DFT results

| compound | space group | theory | remark | energy of mixing from Ge2N2O and Si2N2O in the Cmc21 structure [meV/atom] |
|---|---|---|---|---|
| Si$_3$GeN$_4$O$_2$ | P1, #1 | DFT (PBEsol) | - | 1.684 |
| SiGeN$_2$O | Cc, #9 | DFT (PBEsol) | - | 1.241 |
| SiGe3N4O2 | P1 | PBE+D3(BJ) | doubtful: it includes the strain energy of another functional's geometry | 3.020 |